Compound; Symmetry; Functional; Result
tetragonal BeBr5Cs3; I4/mcm; r2SCAN+rVV10; "elastic constant C11 23.0 GPa; elastic constant C12 9.4 GPa; elastic constant C13 11.9 GPa; elastic constant C33 26.9 GPa; elastic constant C44 11.6 GPa; elastic constant C66 10.0 GPa"
Hf3NiIr2Al3; P-62m; DFT (r2SCAN); "elastic constant C11 281 GPa; elastic constant C12 115 GPa; elastic constant C13 150 GPa; elastic constant C33 204 GPa; elastic constant C44 121 GPa"